Simulation summary

BaS$_{2}$O$_{6}$ (No. 146) by HSE06+D3(BJ) -> computed VBM–CBM gap 6.90 eV
ZnBiTe (No. 31), lattice fixed to that of NiBiTe by r2SCAN+rVV10 -> computed VBM–CBM gap 0.00 eV